DFT results

compound & symmetry & case & theory & remark & result & lab value \\
\hline
tetragonal W2Ni & I4/mmm & - & DFT (PBE) & - & ΔEf 0.27 eV/atom & - \\
triclinic ordered Ga0.75Al0.25As & P1 & neutral As on the Ga site (site 2 of 3), biaxially strained by +1% in the (001) plane ({311} in cubic notation), cell of 32 atoms & r²SCAN+D4 & - & calculated largest spacing between adjacent energy levels near the Fermi level 0.610 eV; calculated occupied-unoccupied gap 0.610 eV & Ga0.75Al0.25As (alloy, F-43m): band gap 1.81 eV (film, 300 K, direct, reflectivity) \\
PbFCl-type ZrOS & - & neutral interstitial H atom, cell size N_atoms = 48 & DFT (PBE) & - & displacement d_max of the most displaced host atom 0.101 Å & - \\
orthorhombic PdNiGe2 & Pmn21 & (100) surface plane, 7.1 Å thick & DFT-LDA & doubtful: it includes the strain energy of another functional's geometry & surface energy γ 1.53 J/m2 & - \\
4H-SiC & P63mc & Sb substituting for Si (site 1 of 2), 1 in 16 & DFT (r2SCAN) & doubtful & substitution energy 5.22 eV & - \\
CdI2 & - & Al substituting for Cd in a sheet, under +2.25% of biaxial strain in its plane, 25% Al & DFT (r2SCAN) & - & calculated largest spacing between adjacent energy levels near the Fermi level 1.601 eV; calculated occupied-unoccupied gap 0.234 eV & - \\
orthorhombic Si2CN4 & Aea2 & (100) surface plane, 13.8 Å thick & DFT-LDA & doubtful: it includes the strain energy of another functional's geometry & surface energy γ 1.44 J/m2 & - \\
TaNbN & P31m & As substituting for N (site 1 of 2), 1 in 9 & DFT (r2SCAN) & - & average DOS within approximately ±0.4 eV of the Fermi level 0.413 states/eV per atom & - \\